First-principles data

We ran r²SCAN with half a core hole on an O atom (of a hydroxyl; neighbours Zn at 2.00 Å (which has 4 O), Zn at 2.06 Å (4 O), Zn at 2.11 Å (4 O); H at 0.987 Å; 0.99 Å from the defect) at interstitial H (charge +1; as a hydroxyl; nearest metals Zn at 2.4 Å, Zn at 2.4 Å, Zn at 2.7 Å, In at 2.8 Å and Ga at 2.9 Å) in amorphous InGaZnO4 of low density (5.24 g/cm³) (remark: such values missed their lab check; a learned potential made the glass; includes a lasting rearrangement of the glass) and found that its shift in the O K-edge absorption threshold with respect to the same atom without the defect is 2.28 eV and its change in oxygen K-edge X-ray absorption centroid energy from that of the same atom without the defect is 1.59 eV.